DFT results

crystalline Ag/ZrO2 interface, with 4.5 interfacial O atoms per nm² by r2SCAN (remark: a learned potential made the glass; this method failed its lab check) → effective work function of the metal on the dielectric 6.044 eV
Pt on amorphous Al2O3 by r2SCAN (remark: a learned potential made the glass; this method failed a lab check: effective work function on HfO₂) → effective work function of the metal on the dielectric 5.492 eV
largely disordered SrTa/ZrO2 interface, with 7 interfacial O atoms per nm² by r2SCAN (remark: a learned potential made the glass; this method failed its lab check) → effective work function of the metal on the dielectric 3.438 eV
crystalline V3TiN4/ZrO2 interface, with 4.5 interfacial O atoms per nm² by r2SCAN (remark: a learned potential made the glass; this method failed its lab check) → effective work function of the metal on the dielectric 4.989 eV
crystalline Nb3AlN4 on amorphous HfO2 with 4.5 O/nm² between them by r2SCAN (remark: a learned potential made the glass; this method failed its lab check) → effective work function of the metal on the dielectric 4.778 eV
crystalline IrTc/ZrO2 interface, with 7 interfacial O atoms per nm² by r2SCAN (remark: a learned potential made the glass; this method failed its lab check) → effective work function of the metal on the dielectric 5.391 eV
largely disordered YZr/ZrO2 interface, with 4.5 interfacial O atoms per nm² by r2SCAN (remark: a learned potential made the glass; this method failed its lab check) → effective work function of the metal on the dielectric 3.652 eV
crystalline Nb3TiC4/HfO2 interface by r2SCAN (remark: a learned potential made the glass; this method failed its lab check) → effective work function of the metal on the dielectric 3.994 eV
MgNb on amorphous Al2O3 by r2SCAN (remark: a learned potential made the glass; this method failed a lab check: effective work function on HfO₂) → effective work function of the metal on the dielectric 3.359 eV
Sn on amorphous HfSiO4 by r2SCAN (remark: a learned potential made the glass; this method failed a lab check: effective work function on HfO₂) → effective work function of the metal on the dielectric 4.613 eV
NbSb on amorphous ZrO2 by r2SCAN (remark: a learned potential made the glass; this method failed a lab check: effective work function on HfO₂) → effective work function of the metal on the dielectric 4.366 eV
Sc3Ni on amorphous HfO2 by r2SCAN (remark: a learned potential made the glass; this method failed a lab check: effective work function on HfO₂) → effective work function of the metal on the dielectric 3.376 eV